formula; space group; method; magnetic moment [μB per atom]
CrP5O15; P21/m; r²SCAN+U+rVV10; 0.05
Ni3Zn2O8; P63mc; r²SCAN+U; 0.00
PuUNa2N4; P2/m; r²SCAN; 0.50
AlCr8V3; P3m1; r²SCAN; 0.00